Hf2ZrIn in P4/mmm | DFT (r2SCAN) | Hf 5d partial density of states at the Fermi level per eV per Hf atom: 0.80 | Zr 4d partial density of states at the Fermi level per eV per Zr atom: 0.90 | In 5s partial density of states at the Fermi level per eV per In atom: 0.015 | In 5p partial density of states at the Fermi level per eV per In atom: 0.21
triclinic NaLi₂IrCl₈ in P1̄ | r²SCAN+rVV10 shifted to the HSE06 gap | refractive index in the long-wavelength limit: 3.34 | electronic dielectric constant: 11.2 | refractive index n (λ = 589 nm): 1.59 | Δn (long-wavelength limit): 1.045 | birefringence at 589 nm: 0.867 | energy at which direct absorption first reaches 1 per micrometre: 0.61 eV